Calculated properties

* Cs2Na2Cd2Te3Se (space group C2, monoclinic): DFT (PBEsol) volume 33.8 Å³/atom
* RuCo3Al4 (space group P4/mmm): hybrid DFT (HSE06) (remark: without LO-TO splitting) highest zone-center phonon frequency 451 cm-1
* BaCaSe2 (space group P63/mmc), on the lattice of BaCaS2: hybrid DFT (HSE06) calculated band gap 2.40 eV
* MgZn3Se4 (space group Pmm2, orthorhombic): PET-OMat-S (machine-learned potential) lowest optical phonon at the zone centre (negative if imaginary) 57.68 cm⁻¹, mean lattice thermal conductivity at 300 K 10.53 W/(m K), mean lattice thermal conductivity at 300 K with a single isotope of each element 10.97 W/(m K)
* HfSeH2 (space group R-3m): optB88-vdW bulk modulus 58 GPa
* V2AlO (space group P63/mmc, hexagonal): mBEEF (remark: doubtful: it includes the strain energy of another functional's geometry) formation energy -1.14 eV/atom
* HfZr3Zn2In2 (space group I4mm, tetragonal): r2SCAN+rVV10 density of states within about 0.4 eV of the Fermi level 0.758 states/eV per atom, energy of mixing from Zr2ZnIn and Hf2ZnIn in the P4/mmm structure -1.373 meV/atom
* ZrPtCu2 (space group P4/mmm): BLYP density of states within about 0.2 eV of the Fermi level 1.157 states/eV per atom